Crystal, Case, Functional, Remark, "ΔE_seg for the most stable segregation site, bulk Rh substitutional reference (negative = attractive) [eV]"
Sn at the Σ5 (210)[001] symmetric tilt grain boundary in fcc Rh, one solute atom per 0.81 nm², PBEsol, the same calculation in r2SCAN missed its lab check, -0.69